First-principles data

gaseous InI2⁺, cation of: indium diiodide | ωB97M-V//ωB97X-D3(BJ) | spin multiplicity of the lowest electronic state: 1
breakdown of Rh(CH2CHCH)(CO)2* into Rh(CO)2* and CH2CHCH* on an Rh(111) surface carrying a preadsorbed O layer of 9.9 atoms per nm², simulation cell of 1.01 nm² in the surface plane | harmonic transition-state theory on optB88-vdW//rev-vdW-DF2 (remark: the same calculation in rev-vdW-DF2 missed its lab check on clean surfaces' barriers; the layer rearranges into a higher form than its reference, and a lower one may exist; the search may have missed a lower arrangement of the layer) | log10 of the forward rate constant in s⁻¹ at 200 °C: -0.4 | log10 of the forward rate constant in s⁻¹ at 300 °C: 2.1 | log10 of the forward rate constant in s⁻¹ at 400 °C: 4.0 | log10(k_rev/s⁻¹) at 300 °C, per site at unit coverages: 0.8
free pair of neutral boron and titanium atoms, lowest-energy state found, μ > 0 for Ti(δ+) polarity | scalar-relativistic r2SCAN | dipole moment function μ(R) at R = 0.35 Å: 2.07 D | dipole moment function μ(R) at R = 0.4 Å: 1.74 D | dipole moment function μ(R) at R = 0.45 Å: 1.44 D | dipole moment function μ(R) at R = 0.5 Å: 1.33 D | dipole moment function μ(R) at R = 0.6 Å: 1.73 D | dipole moment function μ(R) at R = 0.7 Å: 2.49 D
low-density a-InGaZnO4 (ρ = 5.53 g/cm³), Zn atom (bonded to 4 O at 1.94 to 2.02 Å) (the lower in coupling of 2 such), defect-free, melt-quenched sample 7 | HSE06 on r2SCAN geometries (remark: such values missed their lab check; a learned potential made the glass) | ⁶⁷Zn NMR quadrupolar coupling parameter C_Q: 13.8 MHz
hexagonal lanthanum oxide, Y incorporated on the La sublattice (Y_La), energetically preferred configuration in each charge state | HSE06 (remark: not checked against measurements) | (1+/0) defect level above the top of the valence band: 0.45 eV | pressure coefficient of the energy separation from the VBM up to the (+1/0) level: -27 meV/GPa | shift per unit pressure of the (+1/0) trap depth measured from the conduction band edge, EC − ET: 32 meV/GPa
silicon, Zn-vacancy complex (Va_Si–Zn_Si), N↑ − N↓ equivalent to 1 μB at q = -1 and 2 μB at q = -2, higher-lying local minimum at q = -2 | HSE06 (remark: it has rearranged away from the named sites; the spin is unsure; such energies were too low in their lab check) | vertical optical emission energy, conduction band to defect, charge -1 before capture: 0.13 eV | vertical optical ionization energy, electron to the conduction band, initial charge state -2: 0.21 eV | vertical optical emission energy, defect to valence band, charge -2 before capture: 0.93 eV | E_opt (vertical), hole photoionization to the valence band from charge -1: 1.00 eV
gas-phase dissociative ionization e⁻ + Au(PMe3) → Au + PMe3⁺ + 2 e⁻ | PBE0-D3(BJ)//ωB97X-D3(BJ) (remark: not checked against measurements) | thermochemical threshold Eth(0 K): 9.02 eV
CH2NC(CH3)NC* → CHNC(CH3)NC* + H* on Ru(10-15) | rev-vdW-DF2 | carbon-hydrogen distance in the activated complex (bond being broken): 1.58 Å | ν_imag of the transition state (magnitude, slab frozen): 839 cm⁻¹ | q_ads(TS), net Bader charge: -1.05 e | ZPE(TS) − ZPE(reactant state): -0.15 eV
reaction Mo((CH3)3CN)2(N(CH3)2)2* → Mo((CH3)3CN)(N(CH3)2)2* + (CH3)3CN* on Mo(110) precovered with 9.1 NH per nm², simulation cell of 1.75 nm² in the surface plane | harmonic transition-state theory on optB88-vdW//rev-vdW-DF2 (remark: the same calculation in rev-vdW-DF2 missed its lab check on clean surfaces' barriers; it may split as it lands; the layer rearranges into a higher form than its reference, and a lower one may exist; may be too fast, as any rise to the separated fragments isn't counted) | log10 of the forward rate constant in s⁻¹ at 200 °C: -11.7 | log10 of the forward rate constant in s⁻¹ at 300 °C: -8.7 | log10 of the forward rate constant in s⁻¹ at 400 °C: -6.6
bixbyite indium oxide (Ia-3, No. 206), Li incorporated on the In sublattice (Li_In), 6-fold O-coordinated In site, mean distance 2.19 Å, total magnetic moment 1 μB for q = +1 and 0 μB for q = 0 | r2SCAN (remark: the same atoms are lower as another defect; such barriers missed their lab check, and real ones can be far lower) | classical barrier to electron trapping by the defect in charge state +1, from configuration-coordinate curves: 0.00 eV
gas-phase dissociative ionization e⁻ + BMe(OH) → B(OH)⁺ + CH3 + 2 e⁻ | PBE0-D3(BJ)//ωB97X-D3(BJ) (remark: not checked against measurements) | thermochemical threshold Eth(0 K): 12.10 eV
Ge–Si oxidation by H2O2(aq) in SiGe modeled as the Ge(GeH3)2(OH)-SiH3 cluster, 1 M etchant, +3 explicit H2O, multi-step oxidation | ωB97M-V/SMD//B3LYP-D4 (remark: this method missed its lab check) | electronic energy of the reactant complex relative to the isolated reactants: -38.5 kJ/mol | electronic energy of the first transition state (Si–O bond formation with 2 hydrogen transfers) with respect to the isolated reactants: 23.1 kJ/mol | electronic energy of the intermediate relative to the separated reactants (with the bond whole): -4.7 kJ/mol | electronic energy of the second transition state relative to the separated reactants (Ge-O forms, Ge-Si breaks, O-O breaks and 2 H transfers): 37.3 kJ/mol | electronic energy of the product complex relative to the isolated reactants: -493.1 kJ/mol
near-interface Si dangling bond with two Si and one O back-bonds at SiO2 on Si-strained Si0.75Ge0.25(001), 0.7 Å into the Si0.75Ge0.25 from interface 2, total charge 0, reaction: Si-H + HF → Si-F + H2 | r2SCAN+rVV10 + transition-state theory with a kT/h prefactor (remark: one path at one site in one model; an end point may not be fully relaxed; not checked against measurements) | log10(kf/s⁻¹) with zero-point energy correction at 125 °C: -1.2 | log10(kf/s⁻¹) with zero-point energy correction at 400 °C: 4.8
CH3F/Ir(111), clean surface, adsorbed without dissociation, 0.98/nm² | rev-vdW-DF2 (remark: the same calculation in r2SCAN+rVV10 missed its lab check) | energy of adsorption, negative when adsorption is favorable: -0.23 eV
*SiBrCl3 → *SiCl3 + *Br on NbSi2(10-12) (Si-terminated) | harmonic transition-state theory on RPBE//rev-vdW-DF2 | log10(k_rev/s⁻¹) at 300 °C, per site at unit coverages: 0.5 | reactive sticking coefficient at 300 °C (log10): -11.9
amorphous In-Zn oxide (In:Zn = 1:3), O atom (bonded to 1 In and 3 Zn; 2.93 Å from the defect) at an O vacancy holding one H (charge -1; as H on metal; the missing O was bonded to 1 In and 3 Zn; nearest metals Zn at 1.5 Å, Zn at 1.8 Å, In at 2.0 Å, Zn at 2.5 Å and Zn at 3.1 Å) | LAK on r2SCAN geometries (remark: such values missed their lab check; a learned potential made the glass; it may ionize in a larger cell; metals trap two of the electrons, and in HSE06 such forms are almost never as stable as charge +1) | ¹⁷O quadrupole coupling C_Q (eQV_zz/h): -1.17 MHz
reaction RuCl(CO)2* → RuCl(CO)* + CO* on Ru/Si-terminated CsCl-type RuSi(110) | harmonic transition-state theory on RPBE//rev-vdW-DF2 | log10 of the forward rate constant in s⁻¹ at 200 °C: 2.9 | log10 of the forward rate constant in s⁻¹ at 300 °C: 4.6 | log10 of the forward rate constant in s⁻¹ at 400 °C: 5.8 | log10(k_rev/s⁻¹) at 300 °C, per site at unit coverages: 2.9
silanol-terminated alpha-quartz SiO2(0001) (9.7 OH nm⁻², all geminal), ordered monolayer of the silanetriol C10H7F17O3Si (O-H* + R-Si(OH)3 → O-Si(OH)2R* + H2O, R = 1H,1H,2H,2H-perfluorodecyl), coverage 2.44 molecules nm⁻², 1 per surface cell | rev-vdW-DF2 (remark: this kind of calculation missed its lab check; such changes were mostly too negative; the silanes aren't cross-linked) | change in work function after coating, taken as the vacuum-level step with band bending neglected: 0.87 eV
SiCl4(ads) on CoSi(100) with Co/Si termination | rev-vdW-DF2 (remark: this method missed its lab check on binding energies) | adsorption Gibbs free energy ΔG_ads(T, p) at T = 200 °C and p = 10 Pa, harmonic approximation: 0.57 eV | adsorption Gibbs free energy ΔG_ads(T, p) at T = 300 °C and p = 10 Pa, harmonic approximation: 0.81 eV | adsorption Gibbs free energy ΔG_ads(T, p) at T = 400 °C and p = 10 Pa, harmonic approximation: 1.04 eV
bare (111) face of copper, Si2Cl6 adsorbed, 0.88 nm² surface unit cell, gas-phase pressure of 10 Pa | transition-state theory on rev-vdW-DF2//r2SCAN+rVV10 (remark: this method missed its lab check on desorption; a lower, reacted state exists) | log10 of the equilibrium fractional coverage of the molecular (non-dissociated) precursor state at 250 °C, ignoring its reactions: -9.2
zinc selenide (F-43m, No. 216), coherent twin boundary on (111), ortho-twin, ε∥ = −2% (biaxial), boundary spacing 36 Å | HSE06 on r2SCAN geometries (remark: not checked against measurements; a shift away from the gap comes only from the repetition) | calculated bandgap narrowing: -0.001 eV | valence band maximum relative to that of the perfect crystal: 0.003 eV | conduction band offset relative to the perfect crystal (positive upward): 0.004 eV
a 5-atom Ag cluster on hydroxylated α-Al2O3(0001), with 15.3 bridging OH per nm², lowest form found, unreacted with the surface | r2SCAN+rVV10 (remark: this method missed its lab check) | energy released per atom when isolated adatoms aggregate into the cluster (positive if exothermic): 1.10 eV | adatom detachment energy (one atom, final state an isolated adatom): 1.38 eV | formation energy per atom relative to the bulk metal: 1.43 eV | cohesive energy per atom of the adsorbed cluster, including its bonding to the surface, vs. free atoms (positive = bound): 1.74 eV | fragmentation energy, N → 3 + 2 atoms, both fragments adsorbed: 1.50 eV
the aqueous cleavage of the Si-C bond of SiF3-CH3 (a cluster model of a low-k organosilicate) by acid hydrolysis with H3O⁺, 2 further explicit waters, etchant at 1 mol/L, associative path | r2SCAN-D4/SMD//B3LYP-D4 (remark: this method missed its lab check; the change with temperature is unreliable; probably too high, as the hydronium must stay beside the bond) | per-bond log10 TST rate (rate in s⁻¹) for 1 M etchant at T = 80 °C: -13.4 | per-bond log10 TST rate (rate in s⁻¹) for 1 M etchant at T = 160 °C: -10.1
Ba2Cu3P4 (Ibam), r2SCAN structure, axes c < a < b | LAK + Boltzmann transport with a constant relaxation time (remark: the same calculation in r2SCAN missed its lab check on Hall coefficients for a constant mean free path) | ordinary RH at 295 K (H ∥ a, low-field limit, negative if electron-like): 8.77 ×10⁻¹⁰ m³/C | ordinary Hall effect (OHE) coefficient in a weak b-axis magnetic field at 295 K (negative for electrons): 10.6 ×10⁻¹⁰ m³/C | low-field ordinary RH (295 K, H ∥ c): 11.3 ×10⁻¹⁰ m³/C | orientationally averaged weak-field ordinary Hall coefficient at 295 K: 10.2 ×10⁻¹⁰ m³/C